First-principles data

TiN (space group I4/mmm), neutral Ti vacancy, under +3.6% of biaxial strain in the (001) plane, 32-atom cell
functional: DFT-PBEsol
density of states within about 0.4 eV of the Fermi level: 0.446 states/eV per atom

rhombohedral AlGaIr4Be2 (space group R-3m), point defect Ge_Al, 1 out of 4
functional: DFT-PBEsol
remark: doubtful: the average over energy may be far from the value at the Fermi level itself, and can even change the other way
density of states within about 0.4 eV of the Fermi level: 0.245 states/eV per atom

CaCuO2 (space group P4/mmm)
functional: DFT-PBE
density of states within about 0.4 eV of the Fermi level: 0.170 states/eV per atom

cubic Al2RhLi (space group Fm-3m), point defect Ge_Al, 1 out of 16
functional: DFT-r2SCAN
density of states within about 0.4 eV of the Fermi level: 0.344 states/eV per atom

SrAl4 (space group I4/mmm), Ca substituting for Sr, 1 in 5
functional: optB88-vdW
density of states within about 0.4 eV of the Fermi level: 0.286 states/eV per atom

Ni3FeS4, ultrathin sheet
functional: DFT-PBE
density of states within about 0.4 eV of the Fermi level: 0.878 states/eV per atom
spin polarisation near the Fermi level: 27.27 %
largest spin moment on one atom: 1.812 μB

trigonal TaWSe3Te (space group P3m1), point defect Sb_W, 1 out of 4
functional: rev-vdW-DF2
density of states within about 0.4 eV of the Fermi level: 0.582 states/eV per atom

tetragonal InNi2Sc2 (space group P4/mbm)
functional: DFT-PBEsol
remark: doubtful: the average over energy may be far from the value at the Fermi level itself, and can even change the other way
density of states within about 0.4 eV of the Fermi level: 0.735 states/eV per atom

trigonal Sn3CuAu2 (space group P-3m1), point defect Ag_Au (next to 2 Cu and 6 Sn), dopant: Ag, 25%
functional: DFT-PBEsol
density of states within about 0.4 eV of the Fermi level: 0.348 states/eV per atom

hcp Al (space group P63/mmc), neutral N interstitial, 36-atom cell
functional: DFT-r2SCAN
density of states within about 0.4 eV of the Fermi level: 0.371 states/eV per atom

PbSi3C3Sn, ultrathin sheet
functional: DFT-r2SCAN
remark: doubtful
density of states within about 0.4 eV of the Fermi level: 0.187 states/eV per atom

CaZn2Si2 (space group Imm2), neutral Si interstitial, 25-atom cell
functional: DFT (LDA)
density of states within about 0.4 eV of the Fermi level: 0.260 states/eV per atom

orthorhombic NiCo2Si6 (space group Immm)
functional: DFT-PBEsol
density of states within about 0.4 eV of the Fermi level: 0.244 states/eV per atom

ThCoSi3 (space group I4mm)
functional: vdW-DF-cx
density of states within about 0.4 eV of the Fermi level: 0.374 states/eV per atom

MgCu4Sn (space group F-43m), neutral H interstitial, 24-atom cell
functional: DFT-r2SCAN
density of states within about 0.4 eV of the Fermi level: 0.141 states/eV per atom

A15 Nb3Ge (space group Pm-3n)
functional: DFT-PBEsol
remark: doubtful
density of states within about 0.4 eV of the Fermi level: 1.009 states/eV per atom

orthorhombic Ni2Co2Si7Ge (space group Fmm2), point defect Cu_Si (site 1 of 5), 1 out of 14
functional: DFT-PBEsol
density of states within about 0.4 eV of the Fermi level: 0.317 states/eV per atom

trigonal B5AlSb6 (space group P3m1), point defect Si_B (site 3 of 5), 1 out of 20
functional: DFT-r2SCAN
remark: doubtful
density of states within about 0.4 eV of the Fermi level: 0.132 states/eV per atom

tetragonal GeAlAsSe (space group P4/mmm), neutral point defect As_Se, simulation box of 32 atoms
functional: DFT (LDA)
density of states within about 0.4 eV of the Fermi level: 0.253 states/eV per atom

tetragonal SnGe4 (space group I-4m2), point defect Sb_Ge (site 2 of 5), dopant: Sb, 6.25%
functional: DFT-PBE
density of states within about 0.4 eV of the Fermi level: 0.170 states/eV per atom

tetragonal Nb2Ti2CN3 (space group I4/mmm), point defect O_N (next to 2 Nb and 4 Ti), 1 out of 12
functional: DFT-PBE
density of states within about 0.4 eV of the Fermi level: 0.423 states/eV per atom

rhombohedral Fe2O3 (space group R-3c), neutral point defect H_i, simulation box of 40 atoms
functional: DFT-PBE
density of states within about 0.4 eV of the Fermi level: 0.711 states/eV per atom
spin polarisation near the Fermi level: -77.25 %
net spin moment of the cell: 15 μB
largest spin moment on one atom: 0.881 μB

tetragonal BiPd4Ba2As3 (space group I4mm)
functional: DFT-PBEsol
density of states within about 0.4 eV of the Fermi level: 0.548 states/eV per atom

monoclinic Pt3TeSe5 (space group Cm), neutral point defect Va_Se (site 4 of 5), simulation box of 27 atoms
functional: PBE+D3(BJ)
density of states within about 0.4 eV of the Fermi level: 0.369 states/eV per atom